DFT results

We ran RPBE//r2SCAN+rVV10 on the etch step (*O)3Si(OSi(CH3)3) + HCl(g) → (*O)3SiCl + Si(CH3)3(OH)(g) (HCl replacing OSi(CH3)3) on trimethylsilylated amorphous SiO$_{2}$ (2.1 OSi(CH3)3 nm⁻², 2.1 OH nm⁻²) (scission of the 1.59 Å bond at the Si with starting Si-O bonds of 1.59, 1.61, 1.65 and 1.65 Å, in-plane cell area 1.45 nm²) (remark: not checked against measurements; one patch of a glass that a learned potential made; one site of one small amorphous model) and found that its pre-reaction adsorption energy (negative = favorable) is -0.15 eV, its ΔE (separated reactants → separated products) is -0.01 eV, its energy of reaction from infinitely separated reactants to surface-bound products prior to desorption is 0.84 eV and its desorption energy of the gas-phase product is -0.85 eV.